formula; symmetry; functional; result
orthorhombic Cu2S4SnTl2; #72; r2SCAN shifted to the HSE06 gap; "RI at 589 nm (along a) 3.35; nb(589 nm) 3.84; refractive index n in the crystallographic c direction at λ = 589 nm 3.37"
orthorhombic C2H10BGa; #19; r2SCAN+rVV10 shifted to the HSE06 gap; "RI at 589 nm (along a) 1.67; nb(589 nm) 1.68; refractive index n in the crystallographic c direction at λ = 589 nm 1.65"
trigonal BaO6WZr; #163; r2SCAN shifted to the HSE06 gap; "ordinary refractive index at 589 nm 2.04; refractive index n in the crystallographic c direction at λ = 589 nm 1.97"
CrSbO2F6; P-1; r2SCAN+U+rVV10 shifted to the HSE06 gap; "refractive index (589 nm, 33° from c) 1.76; 589 nm refractive index along an indicatrix axis inclined at 47° to b 1.82; 589 nm refractive index along an indicatrix axis inclined at 45° to b 1.89"
LiBa3Ir2O9; P63/mmc; r2SCAN shifted to the HSE06 gap; "ordinary refractive index at 589 nm 2.67; refractive index n in the crystallographic c direction at λ = 589 nm 0.00"
trigonal CsF6RbSe; #156; r2SCAN shifted to the HSE06 gap; "ordinary refractive index at 589 nm 1.66; refractive index n in the crystallographic c direction at λ = 589 nm 1.62"
monoclinic K2MoO2S2; #15; r2SCAN+rVV10 shifted to the HSE06 gap; "index of refraction at 589 nm approximately perpendicular to the bc-plane 1.98; nb(589 nm) 2.19; refractive index (589 nm, 5° from c) 2.50"
orthorhombic CrFeMg14O16; #47; r2SCAN+U shifted to the HSE06 gap; "RI at 589 nm (along a) 1.77; nb(589 nm) 1.75; refractive index n in the crystallographic c direction at λ = 589 nm 1.75"
tetragonal N4SrWZn2; #121; r2SCAN shifted to the HSE06 gap; "ordinary refractive index at 589 nm 2.61; refractive index n in the crystallographic c direction at λ = 589 nm 2.65"
monoclinic AgKSe2; #15; r2SCAN+rVV10 shifted to the HSE06 gap; "n (λ = 589 nm, E at 46° to a) 2.81; refractive index (589 nm, 27° from c) 3.63; nb(589 nm) 4.45"
orthorhombic FrCuCm2S4; #63; r2SCAN+rVV10 shifted to the HSE06 gap; "RI at 589 nm (along a) 2.72; nb(589 nm) 2.59; refractive index n in the crystallographic c direction at λ = 589 nm 2.78"
C24H22CoN8O4S2; P-1; r2SCAN+rVV10 shifted to the HSE06 gap; "n (λ = 589 nm, E at 7° to a) 1.66; 589 nm refractive index along an indicatrix axis inclined at 20° to b 1.86; refractive index (589 nm, 19° from c) 1.97"
monoclinic Br12OsSe2; #12; r2SCAN+rVV10 shifted to the HSE06 gap; "nb(589 nm) 2.76; refractive index n in the crystallographic c direction at λ = 589 nm 2.82; index of refraction for 589 nm light polarized perpendicular to the bc-plane 3.20"
monoclinic I6MgSc2; #12; r2SCAN+rVV10 shifted to the HSE06 gap; "nb(589 nm) 1.71; n (λ = 589 nm, E at 23° to a) 2.35; refractive index (589 nm, 42° from c) 2.94"
trigonal Cl6NaPbV; #149; r2SCAN+U+rVV10 shifted to the HSE06 gap; "ordinary refractive index at 589 nm 1.96; refractive index n in the crystallographic c direction at λ = 589 nm 1.97"
tetragonal AuO2PoRb5; #123; r2SCAN shifted to the HSE06 gap + SOC; "ordinary refractive index at 589 nm 1.96; refractive index n in the crystallographic c direction at λ = 589 nm 2.13"
monoclinic C2H9Cl2NNiO4; #4; r2SCAN+U+rVV10 shifted to the HSE06 gap; "nb(589 nm) 1.66; n (λ = 589 nm, E at 40° to a) 1.68; refractive index (589 nm, 40° from c) 1.70"
huntite-type B4Cr3O12Y; -; r2SCAN+U shifted to the HSE06 gap; "ordinary refractive index at 589 nm 1.94; refractive index n in the crystallographic c direction at λ = 589 nm 1.86"
monoclinic CdCl6KPd; #5; r2SCAN+rVV10 shifted to the HSE06 gap; "589 nm refractive index along an indicatrix axis inclined at 49° to b 1.92; refractive index (589 nm, 37° from c) 1.98; n (λ = 589 nm, E at 31° to a) 2.08"
CaAl2Si2-type As2BaCd2; -; r2SCAN+rVV10 shifted to the HSE06 gap; "ordinary refractive index at 589 nm 4.04; refractive index n in the crystallographic c direction at λ = 589 nm 3.93"
α-FeSO3·3H2O; -; r2SCAN+U+rVV10 shifted to the HSE06 gap; "n (λ = 589 nm, E at 27° to a) 1.66; refractive index (589 nm, 42° from c) 1.68; nb(589 nm) 1.68"
hexagonal DyGdH2I4; #187; r2SCAN+rVV10 shifted to the HSE06 gap; "ordinary refractive index at 589 nm 2.32; refractive index n in the crystallographic c direction at λ = 589 nm 2.30"
tetragonal CeF2O; #123; r2SCAN shifted to the HSE06 gap; "ordinary refractive index at 589 nm 1.50; refractive index n in the crystallographic c direction at λ = 589 nm 2.01"
triclinic Cl4W; #2; r2SCAN+U+rVV10 shifted to the HSE06 gap; "589 nm refractive index along an indicatrix axis inclined at 37° to b 2.02; n (λ = 589 nm, E at 44° to a) 2.28; refractive index (589 nm, 50° from c) 2.66"